- gas-phase reaction MgCp2(OMe2) → MgCp2 + Me2O: PBE0-D3(BJ) Mg-O distance to the leaving ligand in the reactant 2.207 Å, total Wiberg-Mayer bond order to the leaving ligand 0.11, relaxed force constant of the bond that breaks 29 N/m, Bader charge on the leaving ligand in the reactant -0.02 e, electronic dissociation energy to unrelaxed fragments 60 kJ/mol
- the gas-phase reaction MgCl(OiPr) → MgCl + OiPr: PBE0-D3(BJ) Mg-O distance to the leaving ligand in the reactant 1.752 Å, total Wiberg-Mayer bond order to the leaving ligand 0.31, relaxed force constant of the bond that breaks 361 N/m, Bader charge on the leaving ligand in the reactant -0.88 e, electronic dissociation energy to unrelaxed fragments 383 kJ/mol
- gas-phase reaction MgCl(OH) → MgCl + OH: PBE0-D3(BJ) Mg-O distance to the leaving ligand in the reactant 1.761 Å, total Wiberg-Mayer bond order to the leaving ligand 0.32, relaxed force constant of the bond that breaks 173 N/m, Bader charge on the leaving ligand in the reactant -0.88 e, electronic dissociation energy to unrelaxed fragments 434 kJ/mol